Ni₃SeO₅ (R3, no. 146) | rVV10 (remark: doubtful: the cell and its end members may not have kept one structure) | energy of mixing from NiO2 and NiSe2 in the P-3m1 structure: 95.49 meV/atom
Ni3Se4O2 (R3) | optB88-vdW (remark: doubtful: it includes the strain energy of another functional's geometry) | energy of mixing from NiO2 and NiSe2 in the P-3m1 structure: 188.1 meV/atom